Crystal  Symmetry  System  Method  Remark  Result
Mg4Se3S  Pm-3m  holes  r2SCAN + spin-orbit coupling  -  highest power factor over relaxation time (300 K) 12 ×10¹⁰ W/(m K² s); highest power factor over relaxation time (600 K) 42 ×10¹⁰ W/(m K² s); highest power factor over relaxation time (900 K) 79 ×10¹⁰ W/(m K² s)
tetragonal BaCaSn  P4/nmm, #129  at 600 K  r2SCAN  -  cubic forces at classical thermal displacements percent of harmonic 25; four phonon percent of heat carrying phonons scattering 19; tunnelling percent of conductivity 8
trigonal Sr<sub>2</sub>(CN<sub>2</sub>)F<sub>2</sub>  P-3m1, #164  electrons in the conduction band  r2SCAN + spin-orbit coupling  -  Seebeck coefficient at 300 K (doping 1e+18 per cm³) -433 μV/K; Seebeck coefficient at 300 K (doping 1e+19 per cm³) -240 μV/K; Seebeck coefficient at 300 K (doping 1e+20 per cm³) -84 μV/K; Seebeck coefficient at 300 K (doping 1e+21 per cm³) -20 μV/K
Rh2O3(II)-type alumina  -  at 300 K  r2SCAN  -  frequency below which heat is carried in 100 nm grains (50%) 199 cm-1; frequency below which heat is carried in 100 nm grains (90%) 441 cm-1
Sc3RhAl3Si2  P-62m  -  r2SCAN  -  electron phonon coupling lambda 0.29; three lowest branches share of lambda 26 %; superconducting temperature 0.00 K; superconducting temperature anisotropic 0.00 K; Sommerfeld coefficient with phonon enhancement 8.2 mJ/(K² mol of formula units); states of both spins at Fermi level 0.30 per eV per atom
monoclinic Mn(CO<sub>3</sub>)(SO<sub>4</sub>)  P2<sub>1</sub>/m, #11  -  HSE06  -  electronic permittivity 3.32; refractive index 1.82; birefringence 0.260; reflectance below the gap 0.085; electronic polarisability 12.3 Å³ per formula unit
orthorhombic Y<sub>2</sub>SiO<sub>4</sub>S  Pbcm, #57  at 600 K  r2SCAN  -  frequency below which heat is carried (50%) 76 cm-1; frequency below which heat is carried (90%) 301 cm-1
trigonal HgAs<sub>2</sub>O<sub>6</sub>  P-31m, #162  -  r2SCAN + spin-orbit coupling  -  undoped carriers of each sign (900 K) 1.6e+16 per cm³
orthorhombic Zn<sub>2</sub>(SeO<sub>3</sub>)F<sub>2</sub>  Pnma, #62  at 600 K  r2SCAN  -  lattice thermal conductivity 1.9 W/(m K); isotopically pure lattice thermal conductivity 1.9 W/(m K); lattice thermal conductivity in 100 nm grains 1.7 W/(m K); lattice thermal diffusivity 0.60 mm²/s; isochoric heat capacity 3.24 MJ/(m³ K); heat capacity weighted anharmonic linewidth percent of frequency 6.9
tetragonal Hf<sub>2</sub>NbTe<sub>2</sub>  I4/mmm, #139  -  r2SCAN  -  superconducting temperature at other mu star (0.10) 0.42 K; superconducting temperature at other mu star (0.16) 0.00 K
triclinic Sr<sub>4</sub>ZrN<sub>4</sub>  P-1, #2  hole carriers  r2SCAN + spin-orbit coupling  The undoped crystal's own electrons and holes change the coefficient by 10 μV/K or more up to 10¹⁸ per cm³ at 900 K, and the second set's often at heavier doping and lower temperature too. Those values hang on the gap, and on giving electrons and holes the same relaxation time. r2SCAN usually makes a gap too narrow. HSE06 gives these bands a gap of 1.76 eV  Seebeck coefficient at 600 K (doping 1e+18 per cm³) 722 μV/K; Seebeck coefficient at 600 K (doping 1e+19 per cm³) 523 μV/K; Seebeck coefficient at 600 K (doping 1e+20 per cm³) 327 μV/K; Seebeck coefficient at 600 K (doping 1e+21 per cm³) 141 μV/K
Ca2AgCuF8  P-1  at 300 K  r2SCAN  -  frequency below which heat is carried in 100 nm grains (50%) 64 cm-1; frequency below which heat is carried in 100 nm grains (90%) 238 cm-1
orthorhombic Pb<sub>2</sub>Cu<sub>3</sub>O<sub>2</sub>(NO<sub>3</sub>)<sub>2</sub>(SeO<sub>3</sub>)<sub>2</sub>  Cmc2<sub>1</sub>, #36  -  r2SCAN+rVV10  -  isochoric specific heat at 298 K 0.408 J/(g K)
A15 V<sub>3</sub>Ni  -  Ni 2p core electrons, reference: NiAl, in space group 221  r2SCAN  -  binding energy from the Fermi level 853.08 eV; binding energy shift 0.28 eV; initial state part of the shift 0.64 eV; screening part of the shift -0.36 eV
Zr<sub>2</sub>InN MAX phase  -  -  r2SCAN  -  electron phonon coupling lambda 0.42; three lowest branches share of lambda 16 %; superconducting temperature 0.54 K; superconducting temperature anisotropic 0.57 K; superconducting temperature by McMillan's formula 0.65 K; superconducting temperature by Allen and Dynes formula 0.66 K
γ-zinc phosphate  -  electrons in the conduction band  r2SCAN + spin-orbit coupling  -  Seebeck coefficient at 300 K (doping 1e+18 per cm³) -389 μV/K; Seebeck coefficient at 300 K (doping 1e+19 per cm³) -200 μV/K; Seebeck coefficient at 300 K (doping 1e+20 per cm³) -61 μV/K
tetragonal Sr<sub>5</sub>Ag<sub>2</sub>O<sub>8</sub>  I4/mmm, #139  -  r2SCAN  -  rms displacement along one axis at 298 K (Ag) 0.073 Å; rms displacement along one axis at 298 K (Sr) 0.090 Å; rms displacement along one axis at 298 K (O) 0.092 Å
orthorhombic Er(SeO<sub>3</sub>)Cl  Pnma, #62  at 300 K  r2SCAN  -  lattice thermal conductivity 2.3 W/(m K); isotopically pure lattice thermal conductivity 2.3 W/(m K); lattice thermal conductivity in 100 nm grains 1.8 W/(m K); lattice thermal diffusivity 1.3 mm²/s; isochoric heat capacity 1.85 MJ/(m³ K); heat capacity weighted anharmonic linewidth percent of frequency 2.6
tetragonal Ag<sub>2</sub>Cu<sub>2</sub>O<sub>3</sub>  I4<sub>1</sub>/amd, #141  at 600 K  r2SCAN  -  lattice thermal conductivity (a) 2.8 W/(m K); lattice thermal conductivity (b) 2.8 W/(m K); lattice thermal conductivity (c) 2.4 W/(m K)
hexagonal yttrium heptatantalate  P-6c2, #188  -  r2SCAN  -  electronic permittivity 5.06; ionic permittivity 33.5; refractive index 2.25; birefringence 0.061; reflectance below the gap 0.148; electronic polarisability 45.6 Å³ per formula unit
NaLi2PO4  Pnma  at 300 K  r2SCAN  -  frequency below which heat is carried in 100 nm grains (50%) 94 cm-1; frequency below which heat is carried in 100 nm grains (90%) 268 cm-1
hexagonal Mo<sub>2</sub>SeS<sub>3</sub>  P-6m2, #187  -  r2SCAN and r2SCAN+rVV10  signs depend on the cell's orientation  ions' part of the Pockels coefficient (r22) 0.00 pm/V
alpha-YSF  P4/nmm  -  r2SCAN  -  band gap's slope at 300 K -0.28 meV/K; band gap's zero point shift -149 meV; band gap's shift at 300 K -189 meV; band gap's change from 0 to 300 K -40 meV; mean electronic permittivity 5.30
In2S3  I41/amd  -  r2SCAN + spin-orbit coupling  -  undoped conductivity over relaxation time (a, 900 K) 0.0019 ×10¹⁸ per Ω m s; undoped conductivity over relaxation time (c, 900 K) 0.0014 ×10¹⁸ per Ω m s